When a Ga atom (bonded to 4 O; 3.00 Å from the defect) at an O vacancy holding one H (charge -1; as H on metal; the missing O was bonded to 1 In, 1 Ga and 1 Zn; nearest metals In at 2.0 Å, Zn at 2.0 Å, Ga at 2.0 Å, Ga at 3.0 Å and Zn at 3.7 Å) in amorphous InGaZnO4 of low density (4.75 g/cm³) is calculated with r²SCAN (remark: such values missed their lab check; a learned potential made the glass; it may ionize in a larger cell; metals trap two of the electrons, and in HSE06 such forms are almost never as stable as charge +1), the quadrupole interaction constant C_Q of the ⁷¹Ga nucleus is -13.7 MHz and the EFG tensor asymmetry is 0.63. When a Ga atom (bonded to 4 O; 2.55 Å from the defect) at an O vacancy holding two H (charge 0; as two H on metals; the missing O was bonded to 2 Ga and 1 Zn; nearest metals Ga at 1.9 Å, Ga at 2.0 Å, Zn at 2.2 Å, Ga at 3.1 Å and Ga at 3.2 Å) in amorphous 1:3:2 indium-gallium-zinc oxide is calculated with r²SCAN (remark: such values missed their lab check; a learned potential made the glass; the sign means little, as η is near 1), the quadrupole interaction constant C_Q of the ⁷¹Ga nucleus is -8.7 MHz and the EFG tensor asymmetry is 1.